[HSE06] Ca3Zn3Te2O12 garnet: magnetization M = 0.00 Bohr magnetons per atom
[r²SCAN] Ce2Ni3Si5 in Ibam, orthorhombic: magnetization M = 0.00 Bohr magnetons per atom
[HSEsol] magnesium cyanamide (MgCN2) in R-3m, rhombohedral: magnetization M = 0.00 Bohr magnetons per atom
[r²SCAN] Ta5Sn4 in I4/m, tetragonal: magnetization M = 0.00 Bohr magnetons per atom
[r²SCAN] K2NiF4-type Ba2ZrO4: magnetization M = 0.00 Bohr magnetons per atom
[r2SCAN+U] CaLaFeMoO6 in Pc, monoclinic: magnetization M = 0.30 Bohr magnetons per atom
[r²SCAN] Cu3Se2S in Cmcm, orthorhombic: magnetization M = 0.00 Bohr magnetons per atom
[r²SCAN] Sm2Co2Cl in R-3m, rhombohedral (remark: 4f moments left out; the magnetic order is undecided): magnetization M = 0.00 Bohr magnetons per atom
[r²SCAN] spinel magnesium thioaluminate: magnetization M = 0.00 Bohr magnetons per atom
[r²SCAN] Ca16PdSi7O32 in Cm (remark: the magnetic order is undecided): magnetization M = 0.04 Bohr magnetons per atom
[r2SCAN+rVV10] lanthanum monogermanide (LaGe) in Cmcm, orthorhombic: magnetization M = 0.00 Bohr magnetons per atom
[r²SCAN] Bi3ZrGe6O18 in P3: magnetization M = 0.00 Bohr magnetons per atom
[r²SCAN] MgNbFe4 in F-43m, cubic: magnetization M = 1.19 Bohr magnetons per atom
[r²SCAN] GaIr3O8 in Immm, orthorhombic: magnetization M = 0.00 Bohr magnetons per atom
[r2SCAN+rVV10] HgAs2 in P-3m1, trigonal: magnetization M = 0.00 Bohr magnetons per atom
[r²SCAN] Cu4Al3 in R-3, rhombohedral: magnetization M = 0.00 Bohr magnetons per atom
[r2SCAN+rVV10] PbZrO4 in Cmmm, orthorhombic: magnetization M = 0.00 Bohr magnetons per atom
[r2SCAN+rVV10] Ca2Sb2S5 in P2_1/c, monoclinic: magnetization M = 0.00 Bohr magnetons per atom
[r²SCAN] K2NiF4-type La2NiO4: magnetization M = 0.00 Bohr magnetons per atom
[r²SCAN] Ag2ZnSiTeS3 in Cm, monoclinic: magnetization M = 0.00 Bohr magnetons per atom
[r²SCAN] Y3SnSe2 in C2/m, monoclinic: magnetization M = 0.00 Bohr magnetons per atom
[r²SCAN] CeNi in Cmcm, orthorhombic: magnetization M = 0.45 Bohr magnetons per atom
[r2SCAN+rVV10] ordered Mg0.8Zn0.2Se in R3m, rhombohedral: magnetization M = 0.00 Bohr magnetons per atom
[r2SCAN+U] Ca2VO4 in Pbam, orthorhombic (remark: the magnetic order is undecided): magnetization M = 0.14 Bohr magnetons per atom
[r²SCAN] LiBiGe3Te5 in Cm, monoclinic: magnetization M = 0.00 Bohr magnetons per atom
[HSE06] chalcopyrite magnesium germanium arsenide: magnetization M = 0.00 Bohr magnetons per atom
[r2SCAN+D4] Bi4SeS2 in R-3m: magnetization M = 0.00 Bohr magnetons per atom
[LDA] HfNb3C4 in Pm-3m: magnetization M = 0.00 Bohr magnetons per atom
[r2SCAN+rVV10] Na6MgZr3Si2O8(PO4)4 in P1, triclinic: magnetization M = 0.00 Bohr magnetons per atom
[r2SCAN0] Mg7NiSc16O32 in P-43m, cubic (remark: the magnetic order is undecided): magnetization M = 0.04 Bohr magnetons per atom
[r2SCAN+rVV10] AgCu3Ga4Se8 in P1, triclinic: magnetization M = 0.00 Bohr magnetons per atom
[r2SCAN+rVV10] KDySe2 in R-3m (remark: 4f moments left out): magnetization M = 0.00 Bohr magnetons per atom